Within r2SCAN+U, BiMnO₄ (I4₁/amd, tetragonal) is found to have a volume scaling exponent of the magnetic moment of 0.01 and a bulk modulus of elasticity of 110 GPa.
Ti₅Ag (Cmmm, orthorhombic) was studied in r²SCAN, where its volume scaling exponent of the magnetic moment equals 1.14 and its bulk modulus of elasticity equals 113 GPa.
Sr₁₂P₅N₂ (C2/m, monoclinic) was studied in r2SCAN+rVV10, where its volume scaling exponent of the magnetic moment equals -0.35 and its bulk modulus of elasticity equals 39.2 GPa.
Sc₄MgAg (P4/mmm, tetragonal) was studied in r²SCAN, where its volume scaling exponent of the magnetic moment equals -0.29 and its bulk modulus of elasticity equals 59.0 GPa.